First-principles data

r2SCAN meta-GGA run on Ca2Sb in P4/nmm finished: D_calc = 3.562 g/cm³, mean NN distance = 3.205 Å, unit-cell edge length a = 4.735 Å, c-axis length = 8.397 Å, average Ca-site bond length (first coordination sphere) = 3.330 Å [observed: Ca2Sb (I4mm): density 3.65 g/cm³ (single crystal)]
DFT (PBEsol) run on NbSiTb in P4/nmm finished: D_calc = 7.752 g/cm³, mean NN distance = 2.780 Å, unit-cell edge length a = 3.944 Å, c-axis length = 7.710 Å, average Tb-site bond length (13 nearest neighbors) = 3.277 Å
DFT (PBEsol) run on Ba2SnZn3 in Pmm2 finished: D_calc = 5.642 g/cm³, mean NN distance = 2.921 Å, unit-cell edge length a = 4.529 Å, length of lattice vector b = 4.768 Å, c-axis length = 8.035 Å, average Zn-site bond length (3 nearest neighbors) = 2.633 Å
r2SCAN meta-GGA run on AgH6LiNaRh in F-43m finished: D_calc = 4.605 g/cm³, mean NN distance = 1.844 Å, unit-cell edge length a = 7.087 Å, average bond length from Na to its 12 closest atoms = 2.509 Å, average bond length from Ag to its 12 closest atoms = 2.509 Å
r2SCAN meta-GGA run on Mo4Ni3 in P6/mmm finished: D_calc = 10.01 g/cm³, mean NN distance = 2.449 Å, unit-cell edge length a = 4.732 Å, c-axis length = 4.790 Å, average Mo-site bond length (first coordination sphere) = 2.797 Å
HSE06 hybrid DFT run on AgSSeY in Cm finished: D_calc = 5.127 g/cm³, mean NN distance = 2.635 Å, unit-cell edge length a = 15.49 Å, length of lattice vector b = 4.101 Å, c-axis length = 7.101 Å, lattice angle β of the conventional cell = 117.8 deg
r2SCAN meta-GGA run on Mo4Rh in R-3m finished: D_calc = 10.53 g/cm³, mean NN distance = 2.604 Å, unit-cell edge length a = 4.443 Å, c-axis length = 13.47 Å, average Mo-site bond length (8 nearest neighbors) = 2.703 Å
r2SCAN meta-GGA run on CuV5 in Cmmm finished: D_calc = 6.794 g/cm³, mean NN distance = 2.491 Å, unit-cell edge length a = 4.285 Å, length of lattice vector b = 12.02 Å, c-axis length = 3.021 Å, average Cu-site bond length (14 nearest neighbors) = 2.747 Å